tetragonal Ir₄BaGe₆ (space group I4̄2m, tetragonal), (001) facet, 13.4 Å thick by HSE12 => E_vac − E_F 4.0 eV
BiSb₂GaSe₆, Zn_{Ga} defect in a sheet, sublattice concentration 1/4 by HSE06 (remark: doubtful) => E_vac − E_F 5.8 eV
orthorhombic Rh₃V₂ (space group Immm, orthorhombic), (001) facet, 6.9 Å thick by PBEsol => E_vac − E_F 4.3 eV
tetragonal AuPtCa₂ (space group P4/mmm, tetragonal), (110) facet, 5.0 Å thick by HSE03 => E_vac − E_F 2.7 eV
TaNi4Ga (space group C2/m), (010) surface, 15.5 Å film by r²SCAN+rVV10 => E_vac − E_F 4.7 eV
IrO₂, (100)-oriented film, ~9 Å thick, outermost O replaced by S by LDA => E_vac − E_F 5.6 eV
AgPt₄, (101)-oriented film, approximately 10 Å thick, {531} in cubic notation, with palladium replacing the outermost platinum by HSE06 => E_vac − E_F 4.8 eV
orthorhombic AlIr₂Mg₂ (space group Immm, orthorhombic), (010) facet, 11.1 Å thick by r²SCAN => E_vac − E_F 3.9 eV
cubic Sn₂Ti₆O (space group Fm3̄m, cubic), (111) facet, 14.3 Å thick by BEEF-vdW => E_vac − E_F 4.4 eV
rhombohedral GaZn₂Ag (space group R3m, rhombohedral), (112̄0) facet, 5.8 Å thick by PBEsol (remark: doubtful) => E_vac − E_F 4.3 eV
orthorhombic AuLa₂ (space group Pnma, orthorhombic), (001) facet, 18.8 Å thick by SG4 => E_vac − E_F 2.5 eV
trigonal Sn₆CuAu₂Ni₃ (space group P3̄1m, trigonal), (112̄0) facet, 10.6 Å thick by PBEsol => E_vac − E_F 4.4 eV
tetragonal ZnNi₂Y₃ (space group P4/mmm, tetragonal), (101) facet, 12.9 Å thick by HISS => E_vac − E_F 3.4 eV
orthorhombic ReNbS₂Te₂ (space group Imm2, orthorhombic), (110) facet, 15.3 Å thick by optPBE-vdW => E_vac − E_F 4.9 eV
tetragonal Rh₂SrAs₂ (space group I4/mmm, tetragonal), (100) facet, 4.0 Å thick by PBEsol => E_vac − E_F 4.5 eV
hexagonal Cu₃Si (space group P6₃/mmc, hexagonal), (0001) facet, 6.1 Å thick by HSE06 (remark: doubtful) => E_vac − E_F 4.9 eV